DFT results

Crystal; Case; Theory; Remark; Energy of the oxygen vacancy filling reaction with half a molecule of Cl2 (defect charge 0 unfilled and +1 filled, Fermi level at the conduction band minimum, negative if favoured) [eV]; Energy of the oxygen vacancy filling reaction with half a molecule of Cl2 (defect charge +2 unfilled and +1 filled, Fermi level at the conduction band minimum, negative if favoured) [eV]
chlorine substituting for oxygen in amorphous InGaZnO4; at an O site originally bonded to Ga at 1.86 Å, Zn at 1.97 Å, In at 2.21 Å; HSE06; "a learned potential made the glass; not checked against measurements; one site in one model"; -1.65; -1.82